AuBe55 (P-6), element: Au / r2SCAN, harmonic / 1D u_rms(Au) at 298 K (r2SCAN): 0.056 Å